We ran HSE06 on Sr$_2$AlGeAs (P2$_1$/m) and found that its calculated band gap is 0.6 eV. When the (110) facet of Ni$_3$Te$_2$Se$_4$ (C2/m) (7.2 Å slab) is calculated with HSE06, the calculated band gap is 0.0 eV. When the (110) facet of TiW$_2$CrN$_2$ (P4mm) (4.2 Å slab) is calculated with GAM, the calculated band gap is 0.0 eV. When CuSnBi (F-43m) is calculated with PBEsol, the calculated band gap is 0.0 eV. We ran PBEsol on Ba$_2$PdPH (P2$_1$/m) and found that its calculated band gap is 0.2 eV. When the (100) facet of SrPd$_2$Al (Pmmn) (8.6 Å slab) is calculated with LDA, the calculated band gap is 0.0 eV. We ran AM05 on Sr$_2$MgGa$_2$As$_4$ (C2/m) and found that its calculated band gap is 0.0 eV. We ran r²SCAN+rVV10 on Ni$_2$CuTeS$_5$ (Cm) and found that its calculated band gap is 0.0 eV. We ran r²SCAN on In$_6$NP$_3$As$_2$ (Cm) and found that its calculated band gap is 0.0 eV. When cubic perovskite barium tin oxide is calculated with HSE06, the calculated band gap is 2.6 eV. Measurements on it find a band gap of 3.1 eV (perovskite). We ran HSE06 on the (001) facet of C2S (C2/c) (14.9 Å slab) and found that its calculated band gap is 5.6 eV. We ran PBEsol on the (100) facet of CaAg$_2$SiSe$_4$ (I222) (14.1 Å slab) (remark: doubtful: the cells may differ in a second way, such as a distortion that only some of them made, so their differences needn't come from the stated change) and found that its calculated band gap is 0.8 eV.